First-principles data

DFT (r2SCAN) gives ZrNbTi2Si4 in Pmm2 a density of states within about 0.2 eV of the Fermi energy of 0.537 states/eV per atom.

DFT-PBE gives AgAlCaLi in F$\bar{4}$3m (under 5 GPa pressure) a density of states within about 0.2 eV of the Fermi energy of 0.544 states/eV per atom and an avg. Fermi velocity v$_F$ of 4.691 10⁵ m/s.

DFT-PBEsol gives Cr$_2$Hf$_2$N$_5$Zr in R3m ((0001) in-plane biaxial strain of +1.5%) a density of states within about 0.2 eV of the Fermi energy of 0.316 states/eV per atom, a near-E$_F$ spin polarization of -10.56 %, a largest local spin magnetic moment μ$_{spin}$ of 2.384 Bohr magnetons, a strain energy of 7.050 meV/atom and an average of the two in-plane principal stresses (tension taken as positive) of 7.377 GPa.

WC predicts that CuGaLi$_6$ in P$\bar{6}$m2 has a density of states within about 0.2 eV of the Fermi energy of 0.375 states/eV per atom.

DFT-PBEsol gives Na2NI in P-6m2 (on the lattice of Na2NBr) a density of states within about 0.2 eV of the Fermi energy of 0.345 states/eV per atom.

DFT-PBE predicts that PbSi3C in C2/m (remark: doubtful) has a density of states within about 0.2 eV of the Fermi energy of 0.222 states/eV per atom.

TPSS gives Ir2NiCuAl4 in Cmmm (+2.4% uniaxial strain along [010]) a density of states within about 0.2 eV of the Fermi energy of 0.314 states/eV per atom.

DFT (r2SCAN) gives BaSb2 in P21/m (+2.4% uniaxial strain along [001]) (remark: doubtful) a density of states within about 0.2 eV of the Fermi energy of 0.103 states/eV per atom.

DFT-PBE gives GeHfSi$_3$Ti in C2 a density of states within about 0.2 eV of the Fermi energy of 0.344 states/eV per atom.

DFT-PBEsol gives Pd in Fm-3m a density of states within about 0.2 eV of the Fermi energy of 2.115 states/eV per atom and an avg. Fermi velocity v$_F$ of 2.986 10⁵ m/s.

DFT (LDA) predicts that GePb in F$\bar{4}$3m has a density of states within about 0.2 eV of the Fermi energy of 0.179 states/eV per atom and an avg. Fermi velocity v$_F$ of 8.404 10⁵ m/s.

PBE+SOC predicts that GeTi in P6$_3$/mmc has a density of states within about 0.2 eV of the Fermi energy of 0.459 states/eV per atom and an avg. Fermi velocity v$_F$ of 3.321 10⁵ m/s.